First-principles data

crystal	space group	system	method	result
Cd3Sb2	P21/m	-	r2SCAN+rVV10	computed E_gap 0.06 eV
Ba2SrUO6	R-3	-	r²SCAN	V/N 17.4 Å^3/atom
Co3NiB4	Pmm2	-	r²SCAN	density ρ 7.52 g/cc; atomisation energy per atom 5.71 eV per atom; density of states at the Fermi level 0.437 per eV per atom
Na3Ca2Ir3O12	P-62m	-	GGA-PBE	total magnetic moment per atom 0.07 μ_B/atom
NaSi₂N₃	Cmc2₁	-	r2SCAN+rVV10	density ρ 3.20 g/cc; E_hull (compound itself excluded from the hull) -137 meV atom⁻¹; atomisation energy per atom 5.47 eV per atom
potassium chromium vanadium oxide KCrVO₆	P-1	-	r2SCAN+rVV10	shear modulus G 11.4 GPa; Young's modulus 29.9 GPa
Pd-Hg-Sn compound Pd₃HgSn₈	Pm-3m	-	r²SCAN	V/N 24.2 Å^3/atom
Sr7Fe2Se10	C2/m	-	r²SCAN	V/N 29.1 Å^3/atom
Tl₂O₂(CO₃)	Fmm2	-	r2SCAN+rVV10	density ρ 8.50 g/cc; E_hull (compound itself excluded from the hull) 39 meV atom⁻¹; atomisation energy per atom 4.34 eV per atom
sodium copper vanadium oxide NaCuV₂O₆	I222	-	r²SCAN	enthalpy of formation -2.15 eV per atom
Re-Os-Ir-Al compound Re₂Os₂IrAl₅	P4mm	-	r²SCAN	density ρ 13.01 g/cc; E_hull (compound itself excluded from the hull) 20 meV atom⁻¹; atomisation energy per atom 6.22 eV per atom; density of states at the Fermi level 0.28 per eV per atom
Eu₂TeCl₂	P-3m1	-	r2SCAN+rVV10	V/N 30.3 Å^3/atom
FeSbSe	P2₁/c	-	r2SCAN+rVV10	total magnetic moment per atom 0.00 μ_B/atom
AgEuSeF	P4/nmm	-	r²SCAN	enthalpy of formation -2.20 eV per atom
yttrium bromide Y₃Br₄	P2₁/m	-	r2SCAN+rVV10	enthalpy of formation -1.67 eV per atom
tin iridium telluride Sn₃Ir₂Te₃	R-3	-	r2SCAN+rVV10	total magnetic moment per atom 0.00 μ_B/atom
ScMn4Be8	I4/mmm	-	r²SCAN	max. atomic moment 2.56 μB; saturation magnetization 0.00 T; magnitude of the spin polarization at the Fermi level 0.0 %; min(E_non-FM) − EFM -172 meV per magnetic atom
iron tantalum sulfide FeTa₃S₆	P6₃22	-	GGA-PBE	V/N 16.7 Å^3/atom
Sr2AlOsO6	Fm-3m	-	r²SCAN	V/N 11.5 Å^3/atom
Ta-Ni compound Ta₃Ni₅	P4/mmm	-	r²SCAN	enthalpy of formation -0.24 eV per atom
radium bismuth scandium oxide Ra₂BiScO₆	Fm-3m	-	r²SCAN	computed E_gap 2.15 eV
strontium manganese silicide SrMnSi	P4/nmm	-	GGA-PBE	density ρ 3.90 g/cc; E_hull (compound itself excluded from the hull) 71 meV atom⁻¹; atomisation energy per atom 3.65 eV per atom; density of states at the Fermi level 0.50 per eV per atom
titanium cobalt hydride TiCoH₅	P4/mmm	-	r²SCAN	V/N 5.7 Å^3/atom
AgPt2O5	C2/c	double counting: following, kelvin: 600	PBEsol+DMFT at 600 K	percentage of magnetic-ion-derived states at the poorer edge of the DMFT gap Eg, reported as 0 if Eg is zero or set by a wide band 0.0 %